HSE06+BSE run on monoclinic AlBrI₂ [C2/m, monoclinic] finished: binding energy of the first direct exciton = 1.339 eV, energy of the lowest optically active exciton = 3.199 eV, BSE refractive index at 589 nm = 2.009
HSE06+BSE run on orthorhombic HfO₂ [Pmn2₁, orthorhombic], strained +2.25% in shear between [100] and [010] finished: binding energy of the first direct exciton = 0.605 eV, BSE refractive index at 589 nm = 2.235; vs experiment: unstrained HfO2 (phase not stated): refractive index 2.08 (at 480 nm)
HSE06+BSE run on tetragonal Hf₃O₈Si [I4̄2m, tetragonal] finished: binding energy of the first direct exciton = 0.950 eV, energy of the lowest optically active exciton = 5.972 eV, BSE refractive index at 589 nm = 2.052
HSE06+BSE run on CaC4O4 [I41/amd], +1.6% uniaxial strain along [100] finished: binding energy of the first direct exciton = 2.680 eV, energy of the lowest optically active exciton = 4.423 eV, BSE refractive index at 589 nm = 1.808